Relaxed structures from a DFT study of interstitial H in amorphous InGaZnO4 of low density (5.24 g/cm³)

They can include metastable forms and reference structures, such as a clean host or a free molecule. Learned potentials proposed many of the starting structures, and made any amorphous part.

A periodic cell (Ga24HIn24O96Zn24, charge +1), relaxed in r2SCAN:
169
Lattice="13.4297 0 0 0 13.4297 0 0 0 13.4297" pbc="T T T"
In 11.468 0.295 0.01
In 7.805 5.222 0.008
Zn 4.289 5.973 0.069
O 4.154 2.157 0.183
O 8.907 9.763 0.218
O 5.426 10.12 0.218
O 7.003 1.817 0.378
O 12.48 2.442 0.748
O 11.388 7.897 0.779
O 9.964 1.599 0.957
Ga 9.646 11.246 1.122
O 1.949 0.084 1.274
O 1.806 2.973 1.437
O 8.526 6.493 1.44
O 3.496 5.223 1.614
In 9.544 8.23 1.591
O 8.033 3.874 1.735
Ga 4.877 10.853 1.726
O 12.448 13.173 1.741
In 13.25 8.1 1.762
O 5.024 12.799 1.756
In 0.478 1.322 2.039
Ga 3.549 3.404 2.046
Ga 6.768 2.622 2.071
O 8.62 12.282 2.2
In 11.115 2.872 2.315
O 10.73 10.429 2.368
O 3.231 10.682 2.408
Zn 9.329 0.561 2.473
O 1.712 7.697 2.514
Zn 2.99 12.595 2.5
O 5.153 2.921 2.827
O 6.359 10.667 2.802
Zn 12.414 11.536 2.802
Zn 8.854 5.177 2.888
O 7.56 1.267 3.048
O 10.773 4.744 3.002
O 0.079 9.873 2.973
In 6.708 12.763 3.036
In 2.382 5.909 3.274
Zn 2.105 9.418 3.291
O 12.091 7.335 3.416
O 8.72 8.536 3.477
O 12.729 2.292 3.625
O 0.418 4.973 3.657
O 1.687 1.488 3.896
O 10.169 1.514 3.931
O 2.921 3.858 3.86
Ga 12.098 5.578 3.983
Zn 9.725 10.205 3.983
Ga 1.115 3.28 4.216
Ga 6.719 9.735 4.3
O 12.26 12.652 4.513
O 8.045 5.512 4.619
O 6.257 8 4.57
O 2.636 12.415 4.553
Ga 11.811 1 4.685
Ga 7.997 7.325 4.718
H 1.743 12.033 4.66
Zn 4.63 3.179 4.812
In 12.73 8.758 4.768
Zn 8.206 1.32 4.925
O 3.365 6.504 4.983
O 8.172 10.641 5.133
O 6.728 13.144 5.074
O 2.959 9.315 5.156
Ga 2.571 0.781 5.32
Zn 4.498 8.057 5.365
O 11.067 9.854 5.398
O 4.265 1.349 5.537
O 6.67 2.555 5.537
O 5.53 10.519 5.582
Zn 3.7 11.066 5.626
O 11.839 5.562 5.82
O 0.447 10.303 5.776
O 0.989 3.601 6.023
O 0.536 7.585 6.036
In 7.538 4.259 6.244
Ga 6.878 11.642 6.228
O 8.763 7.903 6.27
In 12.22 11.523 6.267
Ga 5.868 0.998 6.44
O 11.84 1.414 6.491
O 4.673 4.309 6.542
Ga 1.628 9.054 6.46
Ga 3.55 5.763 6.637
O 8.559 0.781 6.724
In 0.324 5.527 6.667
O 1.555 0.748 6.805
In 9.501 9.835 6.889
O 9.4 3.699 6.967
Zn 10.045 1.922 7.194
Zn 10.935 4.704 7.328
O 4.54 7.312 7.283
In 0.16 2.277 7.364
O 3.099 11.66 7.414
O 10.415 11.697 7.353
O 5.877 12.74 7.389
O 7.154 5.624 7.76
O 2.105 5.715 7.774
O 7.844 10.938 7.789
O 12.685 4.103 8.117
In 8.859 6.906 8.065
O 13.075 11.957 8.091
O 5.702 1.774 8.191
Zn 4.862 3.471 8.235
O 2.083 8.936 8.206
In 8.884 12.824 8.21
Ga 5.941 6.879 8.342
Ga 4.677 11.722 8.314
In 1.52 12.738 8.323
O 9.999 8.674 8.567
Zn 11.995 13.395 8.599
Zn 1.351 7.247 8.827
O 5.27 10.062 8.811
O 10.353 0.812 8.927
O 7.329 7.971 9.041
O 0.135 1.116 9.083
O 10.211 5.751 9.138
O 12.99 6.721 9.078
In 3.755 8.742 9.421
In 7.235 10.008 9.615
Ga 5.878 0.719 9.684
In 11.321 7.727 9.727
O 4.589 12.749 9.841
O 7.506 13.245 9.753
O 4.478 4.071 9.931
O 5.106 7.006 10.013
In 12.623 4.878 10.055
Zn 3.601 5.694 10.427
O 2.444 7.278 10.43
O 1.758 12.613 10.397
Zn 10.539 1.703 10.588
O 11.021 3.605 10.768
O 8.741 11.038 10.786
Zn 0.614 0.787 10.913
Zn 6.894 7.215 10.962
Ga 9.8 5.071 11.082
O 3.568 10.154 11.135
Ga 3.354 12.036 11.073
O 5.738 1.541 11.312
O 11.372 6.236 11.447
O 11.45 8.985 11.397
Ga 8.274 12.789 11.387
O 6.456 9.101 11.491
O 8.391 6.225 11.551
O 12.167 1.06 11.655
O 9.218 0.905 11.823
O 0.118 4.288 11.783
In 4.898 3.372 11.886
Zn 10.181 10.303 11.888
O 1.684 1.75 12.156
O 3.213 4.81 12.189
Zn 12.245 2.986 12.343
Zn 2 7.599 12.282
Ga 4.696 9.205 12.28
O 9.018 3.821 12.434
Ga 12.002 7.615 12.533
O 3.784 12.886 12.629
O 7.086 12.334 12.691
O 5.86 5.001 12.839
In 1.675 3.712 12.945
O 3.814 7.747 12.895
Zn 7.213 10.376 12.916
O 10.449 11.932 13.046
Ga 8.678 2.148 13.111
O 0.336 7.671 13.106
In 5.641 0.356 13.162
Ga 2.792 0.885 13.303

A periodic cell (Ga24HIn24O96Zn24, charge +1), relaxed in HSE06:
169
Lattice="13.4297 0 0 0 13.4297 0 0 0 13.4297" pbc="T T T"
In 11.494 0.283 0.029
O 4.197 2.104 0.098
Zn 4.283 5.966 0.088
O 8.902 9.777 0.232
O 5.448 10.077 0.244
O 7.026 1.778 0.394
O 12.512 2.463 0.77
O 11.366 7.925 0.785
O 9.996 1.615 0.938
Ga 9.644 11.256 1.133
O 1.974 0.109 1.279
O 1.857 2.976 1.405
O 8.513 6.468 1.401
In 9.496 8.205 1.544
O 7.98 3.881 1.729
O 3.511 5.269 1.67
Ga 4.892 10.848 1.727
O 12.495 13.191 1.738
In 13.227 8.119 1.768
O 5.039 12.787 1.752
In 0.51 1.341 2.038
Ga 6.741 2.612 2.061
Ga 3.526 3.467 2.108
O 8.579 12.333 2.121
In 11.149 2.861 2.325
Zn 9.3 0.602 2.444
O 10.722 10.501 2.401
O 3.242 10.687 2.399
O 1.683 7.703 2.509
Zn 3.031 12.607 2.483
O 5.127 2.917 2.82
O 6.353 10.678 2.829
Zn 12.411 11.556 2.816
Zn 8.846 5.163 2.869
O 10.772 4.723 3.004
O 0.066 9.87 2.982
In 6.711 12.77 3.028
O 7.541 1.281 3.063
In 2.347 5.936 3.291
Zn 2.099 9.428 3.268
O 12.112 7.326 3.423
O 8.773 8.483 3.457
O 12.747 2.28 3.63
O 0.408 4.964 3.651
O 1.694 1.51 3.906
O 10.191 1.504 3.908
O 2.9 3.885 3.889
Ga 12.09 5.572 3.983
Zn 9.734 10.144 3.994
Ga 1.101 3.287 4.239
Ga 6.687 9.752 4.329
O 2.65 12.435 4.547
O 12.271 12.65 4.543
O 8.051 5.516 4.616
O 6.266 8.009 4.555
H 1.757 12.062 4.625
Ga 11.817 0.994 4.688
Ga 8.003 7.329 4.712
Zn 4.624 3.187 4.829
In 12.73 8.744 4.775
Zn 8.194 1.313 4.929
O 3.342 6.504 4.987
O 8.166 10.618 5.136
O 6.73 13.138 5.068
O 2.952 9.311 5.151
Ga 2.573 0.792 5.324
Zn 4.494 8.037 5.349
O 11.069 9.827 5.418
O 4.271 1.349 5.527
O 6.684 2.565 5.571
O 5.522 10.53 5.606
Zn 3.68 11.059 5.634
O 11.846 5.552 5.821
O 0.431 10.268 5.794
O 0.967 3.608 6.038
O 0.528 7.569 6.038
In 7.58 4.263 6.24
Ga 6.885 11.646 6.228
O 8.754 7.901 6.273
In 12.219 11.496 6.272
Ga 5.857 1 6.438
O 11.857 1.433 6.485
Ga 1.628 9.028 6.456
O 4.626 4.298 6.557
Ga 3.534 5.764 6.638
O 8.607 0.747 6.702
In 0.315 5.524 6.678
O 1.591 0.783 6.83
In 9.501 9.824 6.897
O 9.416 3.693 6.975
Zn 10.057 1.913 7.197
Zn 10.945 4.708 7.343
O 4.555 7.291 7.255
In 0.161 2.284 7.376
O 3.103 11.674 7.42
O 10.429 11.666 7.371
O 5.878 12.743 7.38
O 7.162 5.631 7.74
O 2.088 5.726 7.769
O 7.851 10.94 7.789
O 12.692 4.11 8.141
In 8.853 6.914 8.067
O 13.094 11.975 8.063
O 5.685 1.766 8.184
Zn 4.826 3.451 8.243
O 2.107 8.916 8.196
In 8.908 12.815 8.198
Ga 5.943 6.878 8.325
Ga 4.682 11.727 8.309
In 1.528 12.749 8.314
O 10.01 8.655 8.555
Zn 12.009 13.398 8.598
Zn 1.349 7.246 8.845
O 5.262 10.069 8.824
O 10.361 0.8 8.933
O 7.325 7.976 9.033
O 0.137 1.122 9.083
O 10.2 5.765 9.139
O 12.987 6.726 9.13
In 3.752 8.749 9.437
In 7.225 10.008 9.607
Ga 5.889 0.714 9.669
In 11.312 7.722 9.736
O 7.519 13.246 9.717
O 4.597 12.748 9.837
O 4.448 4.065 9.939
O 5.1 7.012 9.986
In 12.611 4.882 10.074
O 2.446 7.296 10.444
O 1.767 12.605 10.377
Zn 3.607 5.704 10.456
Zn 10.536 1.696 10.599
O 11.012 3.612 10.78
O 8.722 11.034 10.788
Zn 0.611 0.772 10.912
Zn 6.892 7.225 10.949
Ga 9.791 5.072 11.09
O 3.577 10.148 11.144
Ga 3.359 12.029 11.063
O 5.784 1.553 11.283
O 11.435 8.985 11.391
Ga 8.249 12.794 11.36
O 8.365 6.199 11.544
O 11.354 6.244 11.463
O 6.447 9.104 11.48
O 12.162 1.06 11.68
O 9.201 0.891 11.814
O 0.12 4.276 11.78
In 4.9 3.362 11.867
Zn 10.196 10.337 11.882
O 1.682 1.732 12.155
O 3.212 4.8 12.21
Zn 1.987 7.637 12.293
Ga 4.7 9.201 12.295
Zn 12.241 2.988 12.36
O 9.002 3.809 12.431
Ga 11.986 7.632 12.542
O 7.046 12.331 12.638
O 3.788 12.868 12.617
O 5.843 4.982 12.834
In 1.68 3.686 12.915
O 3.81 7.745 12.895
Zn 7.213 10.384 12.898
In 5.64 0.369 13.126
Ga 8.682 2.133 13.106
O 0.314 7.708 13.117
O 10.484 11.926 13.07
Ga 2.807 0.873 13.288
In 7.779 5.193 13.423

A periodic cell (Ga24HIn24O96Zn24, charge -1), relaxed in r2SCAN:
169
Lattice="13.4297 0 0 0 13.4297 0 0 0 13.4297" pbc="T T T"
In 11.551 0.29 0.06
O 4.218 2.088 0.08
In 7.832 5.296 0.112
Zn 4.323 5.994 0.062
O 5.386 10.095 0.236
O 8.878 9.783 0.279
O 7.046 1.802 0.445
O 12.558 2.331 0.625
O 11.418 8.07 0.797
O 10.001 1.602 0.956
O 1.971 0.098 1.244
Ga 9.604 11.272 1.165
O 1.909 3.084 1.36
O 8.691 6.552 1.512
O 3.659 5.368 1.71
Ga 4.832 10.907 1.715
O 5.093 12.834 1.677
O 7.953 3.963 1.816
In 13.29 8.167 1.755
In 9.642 8.349 1.817
O 12.482 13.176 1.835
In 0.585 1.368 2.092
Ga 6.766 2.638 2.111
Ga 3.56 3.547 2.109
In 11.278 2.874 2.262
O 3.15 10.749 2.28
O 10.625 10.361 2.415
O 8.694 12.318 2.358
O 1.752 7.828 2.505
Zn 9.412 0.626 2.558
Zn 2.982 12.695 2.587
O 6.328 10.707 2.791
Zn 12.362 11.51 2.812
O 5.126 2.888 2.851
O 10.851 4.764 2.898
Zn 8.94 5.189 2.924
O 0.03 9.906 3.011
In 6.697 12.789 3.019
O 7.62 1.305 3.111
In 2.52 6.119 3.333
O 12.032 7.373 3.342
Zn 2.066 9.58 3.323
O 13.023 2.726 3.384
O 8.523 8.583 3.564
O 1.938 1.64 3.789
O 10.503 1.56 3.806
O 2.978 4.052 3.893
O 0.569 5.265 3.936
Ga 12.149 5.612 3.885
Ga 1.194 3.38 4.162
Ga 6.904 9.657 4.154
Zn 9.872 10.903 4.155
H 13.381 0.359 4.394
O 6.191 7.99 4.531
O 11.378 12.246 4.543
O 3.131 12.625 4.457
O 8.051 5.453 4.649
Ga 11.885 0.683 4.681
Ga 7.881 7.261 4.737
In 12.635 8.731 4.783
Zn 4.582 3.239 4.862
Zn 7.999 1.237 4.999
O 3.479 6.701 5.045
O 8.162 10.751 5.131
O 6.526 13.148 5.061
Ga 2.595 0.747 5.245
O 2.881 9.427 5.166
Zn 4.555 8.34 5.488
O 10.934 9.696 5.457
Zn 3.694 11.189 5.512
O 6.614 2.53 5.611
O 5.507 10.381 5.553
O 11.839 5.586 5.714
O 4.112 1.605 5.829
O 0.297 10.264 5.83
O 1.062 3.542 5.994
O 0.519 7.598 6.005
Ga 6.769 11.588 6.185
In 7.459 4.257 6.284
In 0.414 5.506 6.417
O 8.541 7.8 6.354
In 12.065 11.372 6.377
Ga 5.702 0.984 6.485
O 11.803 1.292 6.487
Ga 1.576 9.097 6.455
O 8.664 0.596 6.614
O 4.79 4.439 6.575
O 1.501 0.665 6.701
Ga 3.635 5.886 6.651
In 9.36 9.7 6.874
O 9.353 3.638 6.965
Zn 10.982 4.507 6.999
Zn 10.024 1.842 7.137
In 0.155 2.218 7.254
O 4.582 7.411 7.4
O 3.068 11.586 7.411
O 5.819 12.713 7.38
O 10.335 11.483 7.522
O 2.114 5.725 7.671
O 7.737 10.867 7.778
O 7.152 5.555 7.879
O 12.638 4.068 7.967
In 8.892 6.791 8.124
O 13.012 11.981 8.094
O 5.741 1.771 8.233
Zn 4.878 3.47 8.224
O 2.023 8.891 8.198
In 1.49 12.703 8.241
In 8.852 12.722 8.207
Ga 4.634 11.674 8.314
Ga 5.993 6.884 8.421
O 10.077 8.523 8.47
Zn 11.984 0.039 8.569
Zn 1.304 7.171 8.774
O 5.242 10.032 8.845
O 10.284 0.774 8.907
O 0.14 1.146 9.038
O 7.394 7.941 9.125
O 12.968 6.691 9.183
O 10.178 5.717 9.337
In 3.723 8.688 9.378
In 7.207 9.994 9.648
Ga 5.885 0.681 9.7
O 7.483 13.152 9.749
In 11.287 7.673 9.809
O 4.575 12.736 9.827
O 4.47 4.029 9.939
In 12.502 4.795 9.928
O 5.134 6.978 10.078
O 1.738 12.578 10.33
Zn 3.629 5.67 10.449
O 2.436 7.218 10.379
Zn 10.503 1.638 10.582
O 10.986 3.535 10.799
O 8.752 11.007 10.808
Zn 0.605 0.739 10.862
Zn 6.902 7.212 11.044
Ga 3.324 12.013 11.041
O 3.524 10.129 11.108
Ga 9.798 5.069 11.195
O 5.843 1.535 11.309
O 11.408 8.958 11.438
Ga 8.273 12.755 11.396
O 6.437 9.114 11.516
O 12.152 0.942 11.604
O 0.168 4.155 11.568
O 11.378 6.167 11.585
O 8.403 6.27 11.677
O 9.161 0.907 11.807
In 4.959 3.362 11.893
Zn 10.144 10.27 11.985
O 1.706 1.686 12.101
Zn 12.293 2.902 12.235
O 3.253 4.805 12.219
Zn 1.98 7.558 12.227
Ga 4.66 9.218 12.27
O 9.011 3.846 12.52
Ga 11.983 7.594 12.586
O 3.8 12.843 12.586
O 7.112 12.317 12.729
In 1.682 3.657 12.825
O 3.792 7.735 12.844
O 5.902 5.009 12.856
Zn 7.181 10.351 12.975
Ga 8.701 2.139 13.132
O 0.343 7.635 13.107
O 10.456 11.947 13.114
In 5.663 0.359 13.158
Ga 2.826 0.85 13.264

A periodic cell (Ga24HIn24O96Zn24, charge -1), relaxed in HSE06:
169
Lattice="13.4297 0 0 0 13.4297 0 0 0 13.4297" pbc="T T T"
O 4.235 2.065 0.038
In 11.57 0.293 0.073
In 7.817 5.285 0.101
Zn 4.314 5.99 0.074
O 5.402 10.069 0.246
O 8.875 9.806 0.277
O 7.056 1.785 0.454
O 12.565 2.326 0.634
O 11.399 8.055 0.819
O 10.015 1.618 0.937
Ga 9.606 11.287 1.165
O 1.987 0.116 1.251
O 1.941 3.076 1.337
O 8.674 6.552 1.484
O 3.647 5.389 1.731
Ga 4.855 10.901 1.712
O 5.114 12.821 1.672
O 7.931 3.97 1.806
In 13.273 8.172 1.762
In 9.598 8.356 1.778
O 12.515 13.175 1.824
In 0.601 1.375 2.093
Ga 6.756 2.64 2.105
Ga 3.551 3.575 2.132
In 11.3 2.871 2.263
O 3.174 10.736 2.273
O 8.679 12.354 2.311
O 10.611 10.376 2.417
Zn 9.388 0.667 2.534
O 1.731 7.82 2.502
Zn 2.987 12.674 2.58
O 5.122 2.912 2.842
O 6.337 10.709 2.802
Zn 12.362 11.513 2.812
O 10.86 4.753 2.895
Zn 8.943 5.189 2.899
O 0.023 9.899 3.011
In 6.707 12.788 3.013
O 7.604 1.316 3.121
In 2.504 6.128 3.34
Zn 2.071 9.572 3.306
O 13.05 2.752 3.352
O 12.063 7.364 3.357
O 8.526 8.573 3.548
O 1.928 1.642 3.802
O 10.527 1.55 3.781
O 2.964 4.058 3.901
Ga 12.151 5.604 3.888
O 0.573 5.269 3.96
Ga 1.192 3.378 4.176
Ga 6.913 9.654 4.156
Zn 9.893 10.867 4.174
H 13.381 0.388 4.393
O 3.084 12.606 4.458
O 8.073 5.459 4.645
O 6.218 7.992 4.557
O 11.395 12.233 4.566
Ga 11.876 0.67 4.691
Ga 7.906 7.265 4.746
In 12.64 8.725 4.786
Zn 4.573 3.248 4.876
Zn 7.972 1.232 5.014
O 3.475 6.696 5.038
O 8.171 10.733 5.137
O 6.536 13.139 5.052
Ga 2.587 0.737 5.243
O 2.876 9.419 5.165
Zn 4.557 8.33 5.481
O 10.945 9.68 5.478
O 5.509 10.385 5.546
Zn 3.687 11.182 5.515
O 6.624 2.543 5.654
O 11.849 5.566 5.716
O 4.125 1.58 5.786
O 0.289 10.246 5.838
O 1.036 3.539 6.002
O 0.507 7.597 6.013
Ga 6.773 11.581 6.176
In 7.519 4.256 6.274
In 0.419 5.506 6.394
O 8.594 7.791 6.353
In 12.069 11.351 6.388
Ga 5.691 0.98 6.49
O 11.813 1.299 6.49
Ga 1.574 9.086 6.453
O 8.687 0.573 6.606
O 4.734 4.428 6.59
Ga 3.617 5.89 6.647
O 1.529 0.685 6.726
In 9.373 9.693 6.895
O 9.38 3.63 6.969
Zn 11.013 4.497 7.023
Zn 10.028 1.825 7.152
In 0.158 2.216 7.267
O 4.578 7.401 7.388
O 3.071 11.595 7.419
O 5.815 12.703 7.361
O 10.344 11.468 7.533
O 2.09 5.74 7.655
O 7.157 5.57 7.838
O 7.744 10.865 7.779
O 12.651 4.061 8.004
In 8.883 6.805 8.138
O 13.026 11.985 8.078
O 5.694 1.753 8.234
Zn 4.843 3.457 8.231
O 2.032 8.883 8.192
In 1.494 12.702 8.237
In 8.863 12.714 8.198
Ga 4.638 11.676 8.312
Ga 5.985 6.877 8.402
O 10.066 8.525 8.5
Zn 11.993 0.037 8.568
Zn 1.293 7.173 8.784
O 10.288 0.757 8.917
O 5.232 10.033 8.852
O 0.141 1.143 9.039
O 7.376 7.944 9.108
O 12.961 6.696 9.237
O 10.161 5.732 9.345
In 3.717 8.691 9.379
In 7.197 9.99 9.635
Ga 5.881 0.681 9.701
O 7.487 13.169 9.719
In 11.277 7.67 9.826
O 4.584 12.726 9.828
O 4.465 4.03 9.951
In 12.508 4.798 9.951
O 5.129 6.979 10.055
O 1.748 12.572 10.316
O 2.437 7.234 10.384
Zn 3.634 5.679 10.472
Zn 10.502 1.639 10.588
O 10.985 3.548 10.808
O 8.728 11.016 10.803
Zn 0.608 0.729 10.861
Zn 6.896 7.223 11.029
Ga 3.327 12.007 11.038
O 3.529 10.125 11.113
Ga 9.792 5.077 11.199
O 5.86 1.542 11.301
O 11.395 8.963 11.441
Ga 8.246 12.772 11.37
O 6.429 9.119 11.5
O 12.15 0.947 11.621
O 0.167 4.162 11.59
O 11.358 6.185 11.6
O 8.377 6.253 11.67
O 9.144 0.907 11.798
In 4.964 3.36 11.886
Zn 10.155 10.311 11.968
O 1.707 1.68 12.101
Zn 12.292 2.905 12.246
O 3.253 4.794 12.228
Zn 1.966 7.602 12.228
Ga 4.661 9.216 12.276
O 8.996 3.844 12.512
Ga 11.966 7.613 12.6
O 3.8 12.84 12.578
O 7.084 12.324 12.69
In 1.693 3.643 12.812
O 3.789 7.735 12.839
O 5.891 4.995 12.866
Zn 7.18 10.364 12.949
In 5.661 0.366 13.148
Ga 8.698 2.138 13.125
O 0.324 7.681 13.113
O 10.486 11.951 13.129
Ga 2.831 0.846 13.258
